Q: What does harmonic transition-state theory on r2SCAN+rVV10//rev-vdW-DF2 give for on Ru(10-15), the step SiHOC(CH3)(CHC(CH3)(O))(a) → acac(a) + SiH(a) (acac: acetylacetonate) (remark: the same calculation in rev-vdW-DF2 missed its lab check on barriers; a bond is so stretched that an adsorbate may be little more than its pieces; the saddle has no imaginary mode on a rigid slab; a lower path, on which other bonds change too, may exist; the barrier may be far too high, as the path may not begin at the reactant's lowest pose; the saddle is mainly another motion than the bond's breaking)?
A: The log10(kf/s⁻¹) at 200 °C is -2.0, the log10(kf/s⁻¹) at 300 °C is 0.7 and the log10(kf/s⁻¹) at 400 °C is 2.5.